DFT results

Q: What does r2SCAN meta-GGA give for Y₅Cu₂Te (No. 140)?
A: The interband ε2 (3 eV) is 7.2 and the interband ε2 (5 eV) is 7.3.

Task: estimate the r2SCAN+U result for CaMg₄V₃O₁₂ (No. 9).
Answer: other spins edge below the valence band top 2.21 eV and other spins edge above the conduction band bottom 0.02 eV

Q: What does r2SCAN meta-GGA give for YCuZnSi₂ (No. 119)?
A: The field gradient Vzz (Y) is 2.24 ×10²¹ V/m², the field gradient's asymmetry (Y) is 0.00, the field gradient Vzz (Cu) is -1.81 ×10²¹ V/m², the field gradient's asymmetry (Cu) is 0.00, the quadrupole coupling size (Cu) is 9.64 MHz and the highest NQR line (Cu) is 4.82 MHz.

Task: estimate the r2SCAN meta-GGA result for Hf2TiAl3 (P63/mmc).
Answer: permittivity at 633 nm (ε1) -0.03 and permittivity at 633 nm (ε2) 20